Simulation summary

When Mo3CrN4 (P-3m1, trigonal) is calculated with SevenNet-l3i5 (machine-learned potential), the min. optical phonon freq. at Γ (imag. as negative) is -47.93 cm^-1.

When a neutral O vacancy (site 4 of 6) in MgZn5O6 (P3m1) (36-atom cell) is calculated with PBE0@PBE, the theoretical maximum bandgap in the neighbourhood of the Fermi energy is 2.856 eV and the theoretical gap between the highest occupied and lowest unoccupied levels is 2.856 eV.

When the (010) surface of Si3Ge (Cc) (13.5 Å film, hydrogen-capped) is calculated with PET-OMAD-S (machine-learned potential), the surface energy referenced to the bulk and molecular H2 is 0.161 J/m².

We ran DFT-PBEsol on an arsenic dopant on a bismuth site in a sheet of BiSbSe3 (1 in 7) and found that its unit cell dimension a is 4.036 Å, its thickness excluding van der Waals radii is 6.931 Å, its ⟨d⟩ from the doped site to its 6 NNs is 2.789 Å and its areal strain based on area per atom is -0.965 %.